Formula & Symmetry & Case & Method & Remark & Result \\
\hline
reaction Ir(MeCp)(chd)* → Ir(cyclo[C(CH2)CHCHCHCH])(chd)* + H* on Ir(111) precovered with 1.2 (MeCp) per nm² & - & 1.61 nm² cell, chd: 1,3-cyclohexadiene & r2SCAN+rVV10//rev-vdW-DF2 & the same calculation in rev-vdW-DF2 missed its lab check on clean surfaces' barriers; it binds differently on the clean surface & transition-state destabilization relative to the clean surface, both energies referenced to the gas (positive = less stable) 0.47 eV \\
gaseous MnBr3 & - & name: manganese tribromide & CCSD(T)//ωB97X-D3(BJ) & not checked against measurements & ionisation energy (vertical) 10.36 eV; adiabatic ionization potential with rearrangement of the cation 9.35 eV; electron affinity (vertical) 4.28 eV; electron affinity (adiabatic) 4.89 eV \\
dissociative electron ionisation of an isolated MoOCl(OH) molecule into MoOCl⁺, neutral OH and 2 outgoing electrons & - & - & CCSD(T)//ωB97X-D3(BJ) & not checked against measurements; some of this molecule's thresholds have a large triples correction & thermodynamic threshold energy at 0 K 12.89 eV \\
surface reaction MoF$_6$* + SiH$_3$* ⟶ MoF$_5$* + SiH$_3$F* on the Si-terminated Mo$_3$Si(110) slab & - & - & RPBE//rev-vdW-DF2 & DFT didn't follow the whole path; further bonds break past the saddle & activation energy E$_a$ (reference: reactants adsorbed separately) 1.07 eV \\
interstitial hydrogen in amorphous indium gallium zinc oxide (In:Ga:Zn = 1:4:1) & - & Fermi level at the conduction band minimum, against ½H2 & DD-PBE0 & a learned potential made the glass; the activation energy is too high, to judge by measurements & sample-to-sample standard deviation of the sum of the lowest formation energy and the long-range migration barrier, charge state +1 0.15 eV \\
the reaction HCOOH* → COOH* + H* on Ru(0001) precovered with 1.3 PhEt per nm² & - & 1.59 nm² cell, PhEt: ethylbenzene & harmonic transition-state theory on RPBE//rev-vdW-DF2 & - & lg(k$_{fwd}$/s⁻¹) at 200 °C 4.1; lg(k$_{fwd}$/s⁻¹) at 300 °C 5.5; lg(k$_{fwd}$/s⁻¹) at 400 °C 6.5; log10 of the reverse rate constant in s⁻¹ at 300 °C, per site at unit coverages -1.7 \\
tricarbonyl(2,3-dimethylbutadiene)ruthenium adsorbed on bare TiN(100) & - & coverage 0.86 per nm², intact & rev-vdW-DF2 & - & closest bonding distance of adsorbate O to surface Ti 2.16 Å \\
elemental silicon-I & - & Hf at an interstitial site, net spin 3 μB at charge +1 and 2 μB at charge 0 & HSE06 & the spin is unsure; such values missed their lab check & Franck–Condon energy E$_{FC}$ in final charge state +1, from the ground-state geometry of initial charge state 0 0.06 eV; dimensionless Huang–Rhys coupling constant S for the defect relaxing in charge state +1 from its charge 0 geometry 2.2; effective phonon energy at charge +1, +1/0 configuration coordinate 28 meV; Franck–Condon energy E$_{FC}$ in final charge state 0, from the ground-state geometry of initial charge state +1 0.05 eV; dimensionless Huang–Rhys coupling constant S for the defect relaxing in charge state 0 from its charge +1 geometry 2.0; effective phonon energy at charge 0, +1/0 configuration coordinate 28 meV \\
amorphous In-Ga-Zn oxide (In:Ga:Zn = 2:1:2) & - & O atom (bonded to 3 In and 1 Ga; 3.45 Å from the defect) at an O vacancy (charge 0; the missing O was bonded to 1 In, 1 Ga and 2 Zn; nearest metals Zn at 1.5 Å, Ga at 1.7 Å, In at 1.9 Å, Zn at 2.6 Å and Zn at 3.6 Å) & LAK on r2SCAN geometries & such values missed their lab check; a learned potential made the glass & nuclear quadrupole coupling constant C_Q of ¹⁷O 1.98 MHz \\
reaction TiI4* + SiCl3* → TiI3* + SiCl3I* on Si-terminated C49-TiSi2(021) (axes a < c < b) & - & - & harmonic transition-state theory on optB88-vdW//rev-vdW-DF2 & the same calculation in rev-vdW-DF2 missed its lab check on barriers; the surface itself rearranges; close to its periodic image, so may depend on the cell's size; further bonds break past the saddle & log10 of the forward rate constant in s⁻¹ at 200 °C, per site at unit coverages 2.3; log10 of the forward rate constant in s⁻¹ at 300 °C, per site at unit coverages 4.1; log10 of the forward rate constant in s⁻¹ at 400 °C, per site at unit coverages 5.4 \\
the gas-phase dissociation BaCl → Ba + Cl & - & - & PBE0-D3(BJ)//ωB97X-D3(BJ) & not checked against measurements & ΔE$_{diss}$(0 K) 4.77 eV \\
non-crystalline In–Ga–Zn oxide with [In]:[Ga]:[Zn] = 2:1:3 & - & H atom (of a hydroxyl; nearest O at 0.979 and 1.95 Å; its O has Zn at 2.01 Å (which has 4 O), Zn at 2.02 Å (4 O), Zn at 2.04 Å (4 O)) at interstitial H (charge +1; as a hydroxyl; nearest metals Zn at 2.5 Å, Zn at 2.5 Å, In at 2.7 Å, Zn at 2.7 Å and In at 3.0 Å) & LAK on r2SCAN geometries & such values missed their lab check, which had only other elements; a learned potential made the glass & C_Q(²H) 0.251 MHz; asymmetry η$_Q$ of the quadrupole coupling tensor 0.02 \\
gallium zinc oxide (amorphous, 1 Ga per 2 Zn) & - & O atom (neighbours Ga at 1.86 Å (which has 4 O), Zn at 1.99 Å (4 O), Zn at 2.08 Å (4 O), Zn at 2.15 Å (3 O); 3.47 Å from the defect) at an O vacancy (charge +1; the missing O was bonded to 4 Zn; nearest metals Zn at 1.8 Å, Zn at 2.4 Å, Zn at 2.5 Å, Zn at 2.5 Å and Ga at 3.2 Å) & LAK on r2SCAN geometries & not checked against measurements; a learned potential made the glass; this form is never the stable one in HSE06 & ¹⁷O a$_{iso}$ -62.8 MHz; smallest-magnitude principal component of the oxygen-17 hyperfine interaction -56.6 MHz; principal value of A(¹⁷O) with the second-largest magnitude -56.8 MHz; oxygen-17 principal hyperfine parameter A of largest magnitude -75.2 MHz \\
gas-phase dissociative electron attachment e⁻ + InH2(NEtMe) → InH2⁻ + NEtMe & - & - & r2SCAN-D4//ωB97X-D3(BJ) & not checked against measurements & thermodynamic threshold energy at 0 K 1.13 eV \\
alpha-Si3N4 & P31c & interstitial Cr & HSE06 & a lower state may be missing; less sure for a partly filled d or f shell; the host's gap may be too narrow; this method missed its lab check & (2+/+) thermodynamic transition level above the valence band edge 2.03 eV; (2+/+) thermodynamic transition level below the conduction band edge 4.11 eV; (+/3−) thermodynamic transition level above the valence band edge 5.12 eV; (+/3−) thermodynamic transition level below the conduction band edge 1.01 eV \\
gaseous Rh(hfac)(C2H4) & - & name: (ethylene)(hexafluoroacetylacetonato)rhodium & B2GP-PLYP-D3(BJ)//ωB97X-D3(BJ) & - & ΔE$_{elec}$(triplet − singlet) 0.40 eV \\